DFT results

compound; system; method; remark; result
the reaction 1/2 [Cu(iPr-amd)]2(g) + 3 AlH3(N(CH3)3)(g) → CuAl2(s) + AlH2(iPr-amd)(g) + 3 N(CH3)3(g) + 7/2 H2(g); iPr-amd: N,N'-diisopropylacetamidinate; RPBE//rev-vdW-DF2; this method missed its lab check, putting depositions too far uphill; "ΔG at 200 °C with each gas at 1 bar -4.88 eV; ΔG at 300 °C with each gas at 1 bar -5.38 eV; ΔG at 400 °C with each gas at 1 bar -5.89 eV"
reaction 5 NiAl(s) + Ni(PF3)4(g) → 4 AlF3(s) + 3 Ni2P(s) + AlP(s); -; rev-vdW-DF2; this method missed its lab check, putting depositions too far uphill; "ΔG at 200 °C with each gas at 1 bar -17.05 eV; ΔG at 300 °C with each gas at 1 bar -16.72 eV; ΔG at 400 °C with each gas at 1 bar -16.39 eV"
reaction Ni(PF3)4(g) + 1/2 [Al(N(CH3)2)3]2(g) → NiAl(s) + 4 PF3(g) + 3 CH3NCH2(g) + 3/2 H2(g); -; rev-vdW-DF2; this method missed its lab check, putting depositions too far uphill; ΔG at 200 °C with each gas at 1 bar -0.23 eV
reaction RuCp2(g) + 5 H2(g) → Ru(s) + 5 C2H4(g); -; r2SCAN+rVV10//rev-vdW-DF2; this method missed its lab check, putting depositions too far uphill; "ΔG at 200 °C with each gas at 1 bar 0.15 eV; ΔG at 300 °C with each gas at 1 bar 0.09 eV; ΔG at 400 °C with each gas at 1 bar 0.05 eV"